| Crystal | Space group | System | Method | Remark | Result |
|---|---|---|---|---|---|
| CoSi | P213 | Ga on Si's site | DFT (r2SCAN) | not checked against measurements | ΔEf relative to the most stable Ga site (Co-rich limit set by E_f = 0 for a native defect) 0.00 eV; ΔEf relative to the most stable Ga site (Si-rich limit set by E_f = 0 for a native defect) 0.00 eV; formation energy relative to the most stable Ga site, at the midpoint of the chemical potential range 0.00 eV |
| RuAl | #221 | gallium replacing ruthenium (Ga_Ru) | DFT (r2SCAN) | not checked against measurements | ΔEf relative to the most stable Ga site (Ru-rich limit set by E_f = 0 for a native defect) 1.50 eV; ΔEf relative to the most stable Ga site (Al-rich limit set by E_f = 0 for a native defect) 0.00 eV; formation energy relative to the most stable Ga site, at the midpoint of the chemical potential range 0.55 eV |